We ran PBE on the (010) surface of Mg2CdZnO4 [Amm2] (8.0 Å film) and found that its surface energy is 2.63 J/m². We ran HSEsol on the AlY3N4 (11-20) surface [#166] (5.0 Å thick film) and found that its calculated band gap is 0.90 eV. We ran PBEsol on chalcopyrite MgSiP2 and found that its formation energy is -0.42 eV per atom. We ran PBEsol on L10 NiFe [P4/mmm] and found that its formation energy is -0.05 eV per atom. We ran PBEsol on the MoW2Si6 (0 0 1) surface [#21] (13.3 Å thick film) (remark: doubtful: it includes the strain energy of another functional's geometry) and found that its surface energy is 2.25 J/m². We ran PBE on a neutral Ta-site vacancy in NbTaLi2O6 [#146] (40-atom simulation cell) and found that its net spin moment of the cell is 4.999 μB and its largest spin moment on one atom is 0.822 μB. When the (010) surface of GaAlAsSb [Cm] (10.5 Å film) is calculated with PBE, the surface energy is 0.45 J/m². We ran PET-OMat-S (machine-learned potential) on Sb at the Te position in cinnabar HgTe (doped at 1 in 12, biaxially strained by +2.25% in the (0001) plane) and found that its substitution energy is 0.66 eV. We ran MACE-MPA-0 (machine-learned potential) on Al4Sc2GaInO12 [#2] and found that its formation energy is -2.78 eV per atom. When a sheet of Pb4I7Br is calculated with LDA, the electron affinity is 4.08 eV. When ZnMgSe2 [#166] is calculated with PBE, the calculated widest gap near the Fermi level is 0.335 eV and the calculated gap between filled and empty levels is 0.335 eV. We ran SevenNet-0 (machine-learned potential) on Sn at the Al position in AlGa2N3 [#119] (1 in every 5 substituted) and found that its substitution energy is 3.68 eV. When the (010) surface of GaAl3As4 [Cm] (9.9 Å film) is calculated with HSE06@PBE, the electron affinity is 3.65 eV. We ran PET-OMat-S (machine-learned potential) on HgMnTe2 [#160] (remark: not the ground state) and found that its elastic constant C44 is 11.09 GPa, its Poisson's ratio (Hill average) is 0.341, its longitudinal speed of sound in a polycrystal is 2.883 km/s, its transverse speed of sound in a polycrystal is 1.417 km/s and its elastic Debye temperature is 146.0 K. We ran PBEsol on the B2 AlRu (1 1 0) surface [#221] (10.6 Å thick film) (remark: doubtful: it includes the strain energy of another functional's geometry) and found that its surface energy is 2.53 J/m². We ran r2SCAN on the (001) surface of PtPdGeSi [P21/m] (12.2 Å film) and found that its density of states within about 0.2 eV of the Fermi level is 0.302 states/eV per atom.